DFT results

Crystal & Symmetry & Theory & Result \\
\hline
monoclinic Cs₂Cu₂NpSe₄ & C2/m, #12 & r2SCAN+rVV10 & mh* along b 0.40 m_0; a-axis hole mass mh,a 4.7 m_0 \\
triclinic C₁₈H₁₈N₄NiO₆ & P-1, #2 & r2SCAN+rVV10 & opposite-spin valence band edge below the VBM 0.19 eV; spin splitting between the conduction band edges 0.01 eV \\